SrMgCrF₇ (strontium magnesium chromium fluoride) (P2₁/c) by r2SCAN+U -> E_form -3.65 eV per atom
Sc₄TiS₈ (scandium titanium sulfide) (R3̄m) by DFT (r2SCAN) -> E_form -1.91 eV per atom
intermetallic La₆Ir₂Pt (P3̄1m) by DFT (r2SCAN) -> E_form -0.73 eV per atom
CaLaCrVO₆ (Pc) by r2SCAN+U -> E_form -3.06 eV per atom
SrMg2Au (Cmcm) by DFT (r2SCAN) -> E_form -0.50 eV per atom
Ag₂B₂TeS₃ (C2) by DFT (r2SCAN) -> E_form -0.20 eV per atom
Ba₃Sc(CO₃)F₇ (Pnma), nonmagnetic calculation by HSE06+D3 -> E_form -3.61 eV per atom
Cs₂Li₂GeO₄ (P1̄) by DFT (r2SCAN) -> E_form -1.98 eV per atom
RhSbSe (P2₁3) by r2SCAN+rVV10 -> E_form -0.65 eV per atom
intermetallic TmTl₇ (Fm3̄m) by DFT (r2SCAN) -> E_form -0.09 eV per atom
CaFe2O4-type SrSc₂O₄ by DFT (r2SCAN) -> E_form -3.65 eV per atom
Ta4CoC2 (Cmcm) by DFT (r2SCAN) -> E_form -0.55 eV per atom
Sc₃As₂S (P3̄m1) by DFT (r2SCAN) -> E_form -1.79 eV per atom
SmVO3 (Pnma) by r2SCAN+U -> E_form -3.26 eV per atom
GaAl₄Sb₅ (gallium aluminum antimonide) (Imm2) by HSEsol -> E_form -0.25 eV per atom
La2(CN2)NCl (Cmmm) by r2SCAN+rVV10 -> E_form -1.64 eV per atom
Na₂AlRhO₄ (sodium aluminum rhodium oxide) (C2/m) by DFT (r2SCAN) -> E_form -2.07 eV per atom
Ba₂AgScO₄ (barium silver scandium oxide) (P4/mmm) by DFT (r2SCAN) -> E_form -2.72 eV per atom
Nb₂O₄F (P2₁/c) by r2SCANh -> E_form -2.81 eV per atom
Tl₂Ag₂SnTe₄ (thallium silver tin telluride) (Fmm2) by DFT (r2SCAN) -> E_form -0.26 eV per atom
intermetallic Fe₂Co₃Ga (P6̄2m) by DFT (r2SCAN) -> E_form -0.01 eV per atom
Na₂SO₃ (P3̄) by DFT (r2SCAN) -> E_form -1.81 eV per atom [lab value: formation enthalpy -1100.8 kJ/mol, or -1.9015 eV/atom (298 K)]
SiTe2 (P-3m1) by vdW-DF-cx -> E_form 0.03 eV per atom
intermetallic Ca₃Ag₄Al₇ (C2/m) by DFT (r2SCAN) -> E_form -0.29 eV per atom